First-principles data

Q: What does HSE06+D3 give for wurtzite AlAs in P63mc?
A: The magnetization M is 0.0 μB/atom.

Q: What does HSE06 give for CuZn2Au3Si2Te8 in P-4?
A: The magnetization M is 0.0 μB/atom.

Task: estimate the HSE06 result for SnZnN2 in P3m1.
Answer: magnetization M 0.0 μB/atom

Task: estimate the r²SCAN result for CuAgSb2Se4 in P-1.
Answer: magnetization M 0.0 μB/atom